Computed values

Task: estimate the GGA-PBEsol result for Sr4Ag4AsPBi2 (space group P3m1) (1 + 1 superlattice).
Answer: crystallographic density D_x 6.882 g/cm^3, mean nearest-neighbor separation 2.901 Å, lattice parameter a 4.660 Å, cell parameter along the c axis 16.76 Å, P–neighbour distance averaged over the 3 closest atoms 2.692 Å and As–neighbour distance averaged over the 3 closest atoms 2.693 Å

Task: estimate the GGA-PBEsol result for ordered InBr0.5Cl0.5 (space group P4/mmm) (1 + 1 superlattice).
Answer: bulk modulus B 22 GPa

Q: What does SevenNet-0 (machine-learned potential) give for CsKV2N4 (space group F-43m)?
A: The bulk modulus B is 108 GPa.

Q: What does MACE-MPA-0 (machine-learned potential) give for IrPtSi2 (space group P21/c) (2 + 2 superlattice)?
A: The bulk modulus B is 207 GPa.

Q: What does PET-OMat-S+D3(BJ) (machine-learned potential) give for Sr2CeZrN4 (space group P2/c) (2 + 2 superlattice)?
A: The shear modulus (VRH average) is 78.56 GPa, the E_Hill is 197.5 GPa, the Poisson's ratio (Hill) is 0.257, the longitudinal wave speed c_L in a polycrystal is 6.245 km s⁻¹, the polycrystalline transverse sound velocity is 3.573 km s⁻¹ and the Debye temperature (elastic) is 473.0 K.

Q: What does HSE06 hybrid DFT give for SrLiIn2Sn (space group I4mm)?
A: The heat of formation is -0.4 eV per atom.

Q: What does r2SCAN+SOC give for Ir2Sn2SeS (space group P-1) (4 + 4 superlattice)?
A: The hole eff. mass (directional harmonic avg.) is 0.322 m₀.

Q: What does r2SCAN-L give for ZrNiAuSi2 (space group I-4m2) (remark: doubtful: it includes the strain energy of another functional's geometry)?
A: The heat of formation is -0.4 eV per atom.

Task: estimate the DFT-LDA result for HfAuGeSi (space group P4/nmm).
Answer: DOS within ~0.4 eV of E_F 0.418 states/eV per atom

Task: estimate the HISS result for Pt2Pd2Ni2AlGa (space group Pmmm) (2 + 2 superlattice).
Answer: calculated bandgap 0.0 eV

Q: What does PET-OMat-S (machine-learned potential) give for Ir3SiGe (space group P2/c) (2 + 2 superlattice)?
A: The bulk modulus B is 218 GPa.

Task: estimate the r2SCAN+SOC result for MgLaGa4 (space group F-43m).
Answer: atomic volume 21 Å^3/atom

Q: What does r2SCAN meta-GGA give for Li4CaPbP2H2 (space group C2/m) (2 + 2 superlattice)?
A: The atomic volume is 16 Å^3/atom.

Q: What does GGA-PBEsol give for Ba2Ag2BiSb (space group P-3m1) (2 + 2 superlattice)?
A: The atomic volume is 31 Å^3/atom.

Task: estimate the LDA (VWN) result for CrB-type nickel monoboride.
Answer: DOS within ~0.4 eV of E_F 0.318 states/eV per atom

Q: What does GGA-PBEsol give for Mg2Zn2SSe3 (space group Cm)?
A: The atomic volume is 23 Å^3/atom.

Task: estimate the GGA-PBEsol result for ScSF (space group P4/nmm).
Answer: average electron effective mass 0.46 m₀

Q: What does r2SCAN+D3(BJ) give for NbSe2 (niobium diselenide) (space group P63mc)?
A: The calculated bandgap is 0.0 eV.
Measurements on NbSe2 (trigonal prismatic polymorph) find a band gap of 0 eV (a metal, no gap).

Q: What does PET-MAD-S 1.6+D3(BJ) (machine-learned potential) give for Mg2Sn2SbPAs2 (space group P1) (1 + 1 superlattice)?
A: The bulk modulus B is 50 GPa.

Task: estimate the r2SCAN meta-GGA result for K2FeRuO6 (space group Fm-3m) (1 + 1 superlattice) (remark: doubtful).
Answer: heat of formation -1.4 eV per atom

Q: What does HSE12s give for Y2CuInC (space group P4/mmm)?
A: The calculated bandgap is 0.0 eV.

Task: estimate the WC result for SrCaNi2Sn2Ge4 (space group Amm2) (1 + 1 superlattice) (remark: doubtful: it includes the strain energy of another functional's geometry).
Answer: heat of formation -0.5 eV per atom

Task: estimate the MVS result for ordered Sn0.5Ge0.5Se2 (space group P2221) (4 + 4 superlattice).
Answer: median energy of optical transitions 5.709 eV

Task: estimate the GGA-PBEsol result for RbZnAs (space group P63/mmc).
Answer: atomic volume 28 Å^3/atom